Task: estimate the DFT-PBE result for orthorhombic HfNb7C2N6 (Pmm2) (pressure: 10 GPa).
Answer: maximum first-shell bond length around hafnium 2.234 angstrom and volumetric change -3.124 %

Task: estimate the DFT-PBE result for HfTiSi4 (Amm2) (-0.5% uniaxial strain along [001]).
Answer: maximum first-shell bond length around hafnium 3.004 angstrom and mean transverse normal strain 0.103 %